DFT results

| crystal | space group | case | functional | result |
|---|---|---|---|---|
| Mo2Re2S5TeSe2 | Pm | +0.5% uniaxial strain along [100] | rVV10 | average DOS within approximately ±0.4 eV of the Fermi level 0.467 states/eV per atom; elastic strain energy 0.188 meV per atom; applied uniaxial stress (σ > 0 for tension) 0.541 GPa |
| PbCdCs2 | Cmcm | - | GGA-PBEsol | Voigt–Reuss–Hill shear modulus 4.74 GPa; isotropic Young's modulus in the Voigt–Reuss–Hill (VRH) scheme 12.45 GPa; Hill-averaged Poisson ratio 0.314; longitudinal wave speed c_L in a polycrystal 1.807 km/s; isotropic aggregate V_S 0.941 km/s |